Calculated properties

[r²SCAN] TaNb5As2P4 (P1, #1), neutral arsenic-site vacancy (site 1 of 2), pure-element reservoirs, 48-atom supercell: energy of formation = 3.99 eV
[GGA-PBEsol] NaGaO2 (sodium gallium oxide) (I-42d, #122), lithium substituting for sodium, substituted fraction x = 1/8: ΔE_sub = -0.26 eV
[GGA-PBEsol] SrPd2As2P2 (Immm): V/N = 20.8 Å^3/atom
[r²SCAN] Fe5Co3B8 (iron cobalt boride) (Cm, #8) (remark: doubtful: the cells may be in different spin or electronic states, so their differences needn't come from the stated change): electronic density of states near the Fermi level (within about 0.4 eV) = 0.541 states/eV per atom, near-EF spin polarization = -35.25 %, max. atomic spin moment ms = 2.104 Bohr magnetons
[r2SCAN+SOC] Mg2Pt5Sb (magnesium platinum antimonide) (Pbam, #55), neutral magnesium-on-antimony antisite, pure-element reservoirs, 32-atom supercell (remark: doubtful: it includes the strain energy of another functional's geometry): energy of formation = -1.34 eV
[r²SCAN] Sc2InAlN4 (P4mm), (110) surface, 6.7 Å film: calculated lowest direct bandgap = 1.704 eV
[HSE] MgAuIn (F-43m), (110) surface, 6.8 Å film: electronic density of states near the Fermi level (within about 0.2 eV) = 0.490 states/eV per atom
[OFR2] Fe7B3 (iron boride) (P6_3mc, #186), neutral boron-on-iron antisite (site 1 of 3), in the iron-rich limit, using a cell of 40 atoms (remark: doubtful: it includes the strain energy of another functional's geometry): energy of formation = 2.96 eV
[HSE] InSn2Se4 (indium tin selenide) (I-42d, #122), (1 1 0) slab, 10.4-Å-thick slab: vacuum work function = 5.02 eV
[AM05] TaMn2S6 (tantalum manganese sulfide), 2D form: vacuum work function = 5.52 eV
[rMS-RPBEl] CeNi9Si2 (cerium nickel silicide) (I4_1/amd, #141), cobalt substituting for nickel (12-fold site), substituted fraction x = 1/18: electronic density of states near the Fermi level (within about 0.4 eV) = 1.103 states/eV per atom
[r2SCAN+SOC] ZrIrCu (Cmcm), (100) surface, 4.2 Å film (remark: doubtful: it includes the strain energy of another functional's geometry): surface formation energy = 2.14 J/m²